First-principles data

According to r2SCAN on HSE06 geometries, a boron-for-carbon substitution in β-carborundum (3C polytype, charge +1, spin 1, about C3v symmetry, nucleus: Si with 3 C at 1.89 Å and 1 B at 1.93 Å, 1.93 Å from the atom with the most spin) (remark: the ground state is unsure) has an integrated spin magnetization in the atom's Voronoi volume of -0.002 electrons.
According to hybrid DFT (HSE06), a defect pair of an iron interstitial and substitutional zinc in diamond cubic elemental silicon (charge -1, spin 3/2, about C3v symmetry, nucleus: Si with 4 Si at 2.34 to 2.36 Å, 4.8 Å from the atom with the most spin, mean of 3 alike) has an integrated spin magnetization in the atom's Voronoi volume of 0.004 electrons, a spin-up minus spin-down s occupation in the atom's PAW sphere of -0.001 electrons and a l = 1 component of the spin population in the atom's PAW sphere of 0.002 electrons.
At the r2SCAN on HSE06 geometries level, a defect pair of a single vacancy and substitutional boron in cubic diamond (carbon) (charge 0, spin 1/2, about Cs symmetry, nucleus: C with 3 C at 1.49 to 1.51 Å, with the most spin, mean of 2 alike) (remark: may be spin-contaminated) shows an integrated spin magnetization in the atom's Voronoi volume of 0.509 electrons.
At the PBEsol on HSE06 geometries level, a defect pair of a hydrogen interstitial and a fluorine interstitial in indium gallium zinc oxide (P2/m, #10) (Ga and Zn ordered in rows, charge +1, spin 1/2, about C1 symmetry, nucleus: F with 2 Zn at 1.96 to 1.99 Å, 1 Ga at 2.02 Å and 1 H at 2.08 Å, part of the defect, 4.31 Å from the atom with the most spin) (remark: a lower, rearranged state exists) shows an integrated spin magnetization in the atom's Voronoi volume of 0.017 electrons.
At the r2SCAN on HSE06 geometries level, a lanthanum vacancy in hexagonal lanthanum sesquioxide (charge 0, spin 1/2, about C1 symmetry, nucleus: La with 7 O at 2.28 to 2.79 Å, 2.63 Å from the atom with the most spin) (remark: a lower, rearranged state exists; the state is in doubt) shows an integrated spin magnetization in the atom's Voronoi volume of -0.006 electrons.
According to PBEsol on HSE06 geometries, a silicon vacancy in zinc-blende SiGe (an ordered alloy, charge -3, spin 1/2, about C2v symmetry, nucleus: Ge with 4 Si at 2.40 to 2.41 Å, 4.16 Å from the atom with the most spin, mean of 4 alike) has an integrated spin magnetization in the atom's Voronoi volume of 0.016 electrons.
At the r2SCAN on HSE06 geometries level, a defect pair of a zinc vacancy and a silicon-for-zinc substitution in B4 zinc monoxide (charge +1, spin 1/2, about C1 symmetry, nucleus: Si with 4 O at 1.62 to 1.67 Å, part of the defect, 5.28 Å from the atom with the most spin) shows an integrated spin magnetization in the atom's Voronoi volume of 0.000 electrons.
At the PBEsol on HSE06 geometries level, a defect pair of a nitrogen vacancy and an oxygen-for-nitrogen substitution in beta-trisilicon tetranitride (charge -1, spin 1/2, on the N site with 3 Si at a mean 1.73 Å and the N site with 3 Si at a mean 1.74 Å, about Cs symmetry, nucleus: Si with 3 N at 1.73 to 1.78 Å and 1 Si at 2.33 Å, 2.33 Å from the atom with the most spin, mean of 2 alike) shows an integrated spin magnetization in the atom's Voronoi volume of 0.044 electrons.
At the r2SCAN on HSE06 geometries level, a nitrogen-for-oxygen substitution in cubic yttrium sesquioxide (Ia3̄, #206) (charge 0, spin 1/2, about C1 symmetry, nucleus: Y with 5 O at 2.24 to 2.35 Å and 1 N at 2.32 Å, 2.32 Å from the atom with the most spin) shows an integrated spin magnetization in the atom's Voronoi volume of -0.005 electrons.
According to PBEsol on HSE06 geometries, a silicon-for-nitrogen substitution in wurtzite gallium mononitride (charge 0, spin 1/2, about C1 symmetry, nucleus: Si with 4 Ga at 2.22 to 2.31 Å, part of the defect and with the most spin) has an integrated spin magnetization in the atom's Voronoi volume of 0.357 electrons.
At the r2SCAN on HSE06 geometries level, an oxygen vacancy in sinoite (disilicon dinitride oxide) (charge -1, spin 1/2, about C1 symmetry, nucleus: Si with 3 N at 1.79 to 1.83 Å and 1 Si at 2.38 Å, 2.38 Å from the atom with the most spin) shows an integrated spin magnetization in the atom's Voronoi volume of 0.260 electrons.
According to hybrid DFT (HSE06), interstitial Li in monoclinic HfO2 (P21/c) (charge 0, spin 1/2, about C1 symmetry, nucleus: Hf with 7 O at 2.07 to 2.25 Å, 3.22 Å from the atom with the most spin) (remark: this charge is never the stable one) has an integrated spin magnetization in the atom's Voronoi volume of 0.155 electrons, a spin-up minus spin-down s occupation in the atom's PAW sphere of 0.001 electrons, a l = 1 component of the spin population in the atom's PAW sphere of 0.003 electrons and an integrated d spin density inside the atomic PAW sphere of 0.128 electrons.
According to PBEsol on HSE06 geometries, a gallium vacancy in zinc-blende gallium monoarsenide (F4̄3m, #216) (charge -2, spin 1/2, about C3v symmetry, nucleus: As with 3 Ga at 2.45 to 2.46 Å, with the most spin) (remark: sensitive to the k-mesh) has an integrated spin magnetization in the atom's Voronoi volume of 0.338 electrons.
At the hybrid DFT (HSE06) level, a carbon-for-oxygen substitution in α-quartz silicon(IV) oxide (P3₂21, #154) (charge +1, spin 1/2, about C1 symmetry, nucleus: Si with 3 O at 1.58 to 1.86 Å and 1 C at 1.84 Å, part of the defect, 1.84 Å from the atom with the most spin) (remark: this charge is never the stable one) shows an integrated spin magnetization in the atom's Voronoi volume of 0.019 electrons, a spin-up minus spin-down s occupation in the atom's PAW sphere of -0.006 electrons, a l = 1 component of the spin population in the atom's PAW sphere of -0.001 electrons and an integrated d spin density inside the atomic PAW sphere of 0.009 electrons.
According to r2SCAN on HSE06 geometries, a defect pair of an oxygen vacancy and an oxygen vacancy in monoclinic zirconium(IV) oxide (charge -1, spin 1/2, on the O site with 4 Zr at a mean 2.21 Å and the O site with 4 Zr at a mean 2.21 Å, about Ci symmetry, nucleus: Zr with 5 O at 2.06 to 2.26 Å, with the most spin, mean of 2 alike) has an integrated spin magnetization in the atom's Voronoi volume of 0.281 electrons.